First-principles data

Compound & Method & Remark & ΔH of reaction at 298 K [kJ/mol] \\
\hline
gas-phase oxidative addition Ir(MeCp) + Cl2 → Ir(MeCp)Cl2 & r2SCAN-D4//ωB97X-D3(BJ) & the same calculation in ωB97M-V missed its lab check on transition metals' reaction enthalpies; strong spin-orbit coupling is left out & -603.0 \\